First-principles data

- aqueous cleavage of the Ge-Ge bond of GeH3-GeH3 (a cluster model of germanium) by water, direct mechanism in pure water, no adduct, 3 extra explicit H2O: ωB97M-V/SMD//B3LYP-D4 (remark: this method missed its lab check; no saddle was found, so a constrained structure stands in for it) electronic energy of the first transition state relative to the separated reactants (Ge-O forms and Ge-Ge breaks) 137.9 kJ/mol
- aqueous scission of the tin–oxygen bond in Sn(OH)$_2$F-OSn(OH)$_3$ (a molecular model for SnO$_2$) by HF in the presence of H$_3$O⁺, with 3 extra waters treated explicitly, 1 mol L⁻¹ preassembled etchant, metal first coordinates the incoming group: ωB97M-V/SMD//B3LYP-D4 (remark: this method missed its lab check; the vibrations don't confirm a saddle; includes the metal's uptake of water; the metal may hold too few waters; forms with a further bridge, which can be much lower, were left out) ΔE$_{el}$(separated reactants → TS1, Sn–F formation + 2 H transfers) -176.4 kJ/mol